Calculated properties

At the DFT-PBEsol level, Ru2ZrSi [Fm-3m] shows a volume of 14.5 Å³/atom. At the PBEsol+D3(BJ) level, half-Heusler ZnLiAs shows a volume of 16.3 Å³/atom.